Simulation summary

Formula, Space group, Functional, Result
MgTi6Al, P-6m2, r2SCAN meta-GGA, ΔE_f -0.1 eV/atom
Cs3TlSn4, Ama2, DFT (PBE), ρ 4.46 g cm⁻³; cohesive energy per atom 2.38 eV/atom
CsGaS3, P21/c, r2SCAN+rVV10, magnetic moment per atom 0.0 Bohr magnetons per atom
LiFe2MoO6, R3, r2SCAN meta-GGA, calculated E_gap 0.3 eV